CsHf₈BeTe₄ (space group I4̄); the learned potential PET-MAD, at its own relaxed structure and not DFT's; volume in a learned potential, at its own relaxed structure 29.24 Å³ per atom; formation energy in a learned potential, at its own relaxed structures -0.429 eV per atom; energy above rivals in a learned potential, at its own relaxed structures 178 meV per atom
RbTi₈BeBi₄ (space group I4̄); the learned potential PET-MAD, at its own relaxed structure and not DFT's; volume in a learned potential, at its own relaxed structure 26.06 Å³ per atom; formation energy in a learned potential, at its own relaxed structures -0.113 eV per atom; energy above rivals in a learned potential, at its own relaxed structures 192 meV per atom